Simulation summary

We ran r2SCAN meta-GGA on Mg6Ga3Si2Ge (C2) and found that its DOS within ~0.4 eV of EF is 0.180 states/eV per atom.

When LiSe5S3 (P1) is calculated with PBEsol+D3(BJ)+SOC, the DOS within ~0.4 eV of EF is 0.280 states/eV per atom.

When CaNi4S2O6 (P-3m1) is calculated with DFT (PBEsol) (remark: doubtful), the DOS within ~0.4 eV of EF is 0.567 states/eV per atom and the spin polarization ratio near the Fermi energy is 42.62 %.

When SnIn4Te7 (P-3m1) is calculated with mTASK, the DOS within ~0.4 eV of EF is 0.192 states/eV per atom.

We ran BEEF-vdW on intermetallic RhInSn (Ima2) and found that its DOS within ~0.4 eV of EF is 0.506 states/eV per atom and its alloy formation enthalpy from the I4/mcm parent compounds RhSn2 and RhIn2 is -0.831 meV per atom.

When Sc2HfZrTi4Sb4 (Amm2) is calculated with MS0, the DOS within ~0.4 eV of EF is 0.785 states/eV per atom.

We ran DFT (PBEsol) on Ti5TaAl2C4 (P-3m1) and found that its DOS within ~0.4 eV of EF is 0.341 states/eV per atom, its G_VRH is 130.4 GPa, its Young's modulus E in the Hill approximation is 312.9 GPa, its single-crystal elastic constant C11 is 361.8 GPa, its single-crystal elastic constant C12 is 86.60 GPa and its single-crystal elastic constant C13 is 93.10 GPa.

We ran DFT (PBEsol) on B2 ScAl (Pm-3m) and found that its DOS within ~0.4 eV of EF is 0.505 states/eV per atom, its G_VRH is 45.29 GPa, its Young's modulus E in the Hill approximation is 114.7 GPa, its single-crystal elastic constant C11 is 99.36 GPa, its single-crystal elastic constant C12 is 73.11 GPa and its single-crystal elastic constant C44 is 96.77 GPa.